Calculated properties

Calculations on GB diffusion of Co in the Σ5 (210)[001] symmetric tilt GB of fcc Rh with PBEsol (remark: the same calculation in r2SCAN missed its lab check) yield a Q along [001] (formation + migration) of 1.73 eV, a Q along [1-20] (formation + migration) of 2.37 eV, an activation energy in the easiest direction minus the bulk value of -2.06 eV and a ΔQ + E_seg for the direction of lowest activation energy, with ΔQ = Qgb − Q_bulk of -2.33 eV. With PBEsol, we obtain for Ru diffusion along the Σ3 (111)[1-10] symmetric tilt grain boundary in fcc Cu (remark: the same calculation in r2SCAN missed its lab check) a Q along [1-10] (formation + migration) of 2.49 eV, a Q along [11-2] (formation + migration) of 2.49 eV, an activation energy in the easiest direction minus the bulk value of -0.07 eV and a ΔQ + E_seg for the direction of lowest activation energy, with ΔQ = Qgb − Q_bulk of -0.05 eV. Calculations on diffusion of B along the (10-13)[1-210] symmetric tilt GB in hcp Ru with PBEsol (remark: the same calculation in r2SCAN missed its lab check) yield a Q along [1-210] (formation + migration) of 2.45 eV, a Q along [30-3-2] (formation + migration) of 3.65 eV, an activation energy in the easiest direction minus the bulk value of 0.64 eV and a ΔQ + E_seg for the direction of lowest activation energy, with ΔQ = Qgb − Q_bulk of -1.43 eV.